Simulation summary

We ran r²SCAN on Sc4MgRh2Zn (space group R-3m) and found that its R(450 nm) is 40 %, its R(550 nm) is 36 %, its R(633 nm) is 37 % and its R(650 nm) is 38 %. We ran HSE06 on Rb3CeU2O9 (space group P3m1) and found that its largest absolute integrated magnetization in any U atomic sphere is 0.88 Bohr magnetons. When the 119Sn nuclear gamma resonance (NGR) spectrum of C8H16O5Sn (space group C2/c, #15) is calculated with r2SCAN+rVV10, the δ(Sn) relative to CaSnO3 or SnO2 is 1.51 mm/s, the quadrupole splitting (QS) at the Sn site is 4.72 mm/s, the electric field gradient Vzz at Sn is -56.8 ×10²¹ V/m² and the EFG asymmetry parameter η at the Sn site is 0.12. When LaY2Pd4Ga2 (space group C2/m) is calculated with r²SCAN, the bare intraband plasma frequency ħω_p is 3.69 eV, the unscreened plasma energy (minimum over polarisation directions) is 2.91 eV, the lowest plasmon frequency is 12.29 eV, the localised surface plasmon Q factor (−ε1/ε2) for 633 nm light is 0.53, the percentage of solar radiation absorbed by an opaque slab is 39 % and the luminous transmittance T_lum for a 10 nm thin film is 40 %.